formula & space group & case & theory & moment within spheres of topmost atoms (Co) [μB] \\
\hline
Ca5CoO6(131) surface & #12 & Ca5CoO6-terminated, with Ca5CoO6 beneath & r²SCAN+U & 2.60 \\